Computed values

formula & case & theory & remark & result \\
\hline
carbon on the oxygen site near the interface of a-HfO$_{2}$ on a-In$_{3}$GaZn$_{2}$O$_{8}$ & 0.5 angstroms inside the In$_{3}$GaZn$_{2}$O$_{8}$ (amorphous) from interface 1 & HISS & one site in one model; one charge is only metastable; the glass itself may hold the carrier; the defect moves or rebonds away from this site; includes a wider rearrangement of the stack; the same calculation in HSE06 missed its lab check & transition level above valence band of amorphous In3GaZn2O8 (+6/+4) 3.35 eV \\
interstitial O near the interface of amorphous Al2O3 on amorphous In3GaZn2O8 & 1.4 Å into the amorphous Al2O3 from interface 2, bonded to 1 Al + 2 O at charge +2, bonded to 3 Al + 1 In at charge -2 & HISS & one site in one model; a metastable level in HSE06; includes a wider rearrangement of the stack; the same calculation in HSE06 missed its lab check & transition level above valence band of amorphous In3GaZn2O8 (-1/-2) 1.75 eV \\